First-principles data

At the PET-OMat-S (machine-learned potential) level, Cu2 S4 Si1 Sr1 in I4̄2m, tetragonal shows an elastic constant C44 of 27.25 GPa, a Poisson's ratio (Hill average) of 0.346, a longitudinal speed of sound in a polycrystal of 4.638 km/s, a transverse speed of sound in a polycrystal of 2.248 km/s and an elastic Debye temperature of 276.8 K.